Computed values

Within GGA-PBE, PtCuAl₄ (I422) is found to have a volume per atom of 15.7 Å3/atom.

Ga₃Al₂Sb₅ (R3m) was studied in GGA-PBE, where its volume per atom equals 30.1 Å3/atom.